DFT results

At the PBEsol ΔSCF on r2SCAN+rVV10 geometries level, a Br atom (bonded to Ti of the surface; one of 2 alike) of reacted Br2 (split into 2 × Br (on Ti)) on clean C54 TiSi₂(001) surface (surface coverage 0.64 nm⁻²) (remark: its lab check passed, but had no case like this; the thin slab distorts; the surface is metastable, as it has a lower form; other products may be lower) shows a Br 3d5/2 binding energy (referenced to the Fermi level, calibrated to one measured line) of 68.52 eV.